[DFT-PBE] HfTi2Ta2NbN6 (Pmm2) (remark: doubtful: the cell and its end members may not have kept one structure): enthalpy of mixing ΔH_mix from the Pmm2 end members HfTi2Nb3N6 and HfTi2Ta3N6 = -2.787 meV/atom